DFT results

Q: What does r²SCAN+rVV10 give for the band of the Si-O stretch of OH bonded to Si (mixed with the motion of the slab's own bonds; the higher in wavenumber of 2 such; 2 modes per cell) at the reacting site after the step Ru(chd)(CO)3 → Ru(chd)(CO)2* + CO (chd = 1,3-cyclohexadiene) on α-cristobalite SiO2(101) with 4.9 single silanols per nm² (1.6 nm² cell) (remark: the product may have lower forms)?
A: The mean bond distance of the stretching bonds is 1.620 angstrom, the longitudinal interatomic force constant (Cartesian IFC) of the bond is 28.2 eV/Å² and the relative contribution of the named vibration to the band is 68 %.